r2SCAN run on TiV5Sn2O2 (space group Amm2) finished: mean distance from V to its 2 nearest neighbours = 2.023 Å
r2SCAN run on Mn3V2PtC2 (space group Cm) (remark: doubtful) finished: mean distance from V to its 2 nearest neighbours = 2.162 Å, mean distance from Mn to its 2 nearest neighbours = 2.049 Å